Crystal  Space group  System  Method  Lowest optical phonon frequency at Γ (imaginary shown as negative) [1/cm]
NaAu3ZrTe4  P-42m  -  DFT (PBEsol)  19.68
VMoPt8  P4/m  -  HSE06 hybrid DFT  77.73
SrCu2GeTe4  I-42m  -  DFT (PBEsol)  17.74
C4H21NO6  P21/m  pressure: 2 GPa  r2SCAN+D3(BJ)  38.89
RbKCsP  P63mc  -  PET-OMat-S (machine-learned potential)  25.04
TiTaRe3  Fmm2  -  MACE-MPA-0 (machine-learned potential)  44.90
Be2CdSe3  Cc  -  PET-OMAD-S+D3(BJ) (machine-learned potential)  53.59
Pt2CoAl4  P4/mmm  -  HSE06 hybrid DFT  106.7
ZrTa2W8  C2/m  -  EAM (force field)  92.79
MnFe2Pb3  Cmmm  -  HSE06 hybrid DFT  47.17
Lu3CuO6  P-1  -  MACE-MPA-0 (machine-learned potential)  80.83
Nb2SN  P63/mmc  -  DFT (PBEsol)  78.98
ZnAs2F12  P-1  -  rev-vdW-DF2  70.98
C18H12N2O2  P-1  -  r2SCAN+D3(BJ)  41.13
CsSnH  P21/m  -  DFT (PBEsol)  48.27
Ca5PdCu4  P4/mmm  -  PET-OMAD-S (machine-learned potential)  44.08
Zr3PdNiCuAl3  P-6  -  MACE-MPA-0 (machine-learned potential)  111.0
MgCu2TiTe4  I-42m  -  DFT (PBEsol)  42.39
MgTaAg6  P4/mmm  -  DFT (PBEsol)  76.74
Zr6FeGa5  Immm  -  DFT (PBEsol)  77.47
GaBN2  R3m  -  DFT (PBEsol)  107.4
C5H3ClN2O2  P1  pressure: 2 GPa  r2SCAN+D3(BJ)  71.70
MgSn3  Pm-3m  -  DFT-LDA  35.80
Ni2SbAsO8  Imm2  -  DFT (PBEsol)  71.79
Al4Ir3RhCo2  Amm2  -  MACE-MPA-0 (machine-learned potential)  69.39
SrCaS4  C2/m  -  MACE-MPA-0 (machine-learned potential)  49.21
Ca3Ag2Zn2P4  P-3m1  -  PET-OMat-S (machine-learned potential)  54.94
MgPd5AlGa  I4mm  -  PET-OMat-S (machine-learned potential)  98.20
TbYIn2Al4  P4/mmm  -  r2SCAN meta-GGA  86.18
Cd2HgSe2Te  P3m1  -  MACE-MPA-0 (machine-learned potential)  26.39
Li3TeS3F  R3m  -  DFT (PBEsol)  93.19
CdZnTe2  R3m  -3% (0001) biaxial strain, out-of-plane dimension fixed  bond-order (force field)  61.20